(Dy, Ta) co-doped anatase TiO2 (1 Dy_Ti + 1 Ta_Ti in 16 f.u.), minimum-energy configuration among those examined, symmetry P1, at zero applied stress | r²SCAN+rVV10 (remark: not checked against measurements) | effective CN of Dy atoms: 5.8 | maximum atomic displacement of Dy relative to its ideal position: 0.01 Å | average Ta–ligand bond length: 1.975 Å | shortest nearest-neighbour bond length at Ta sites: 1.947 Å | effective CN of Ta atoms: 5.9 | maximum atomic displacement of Ta relative to its ideal position: 0.02 Å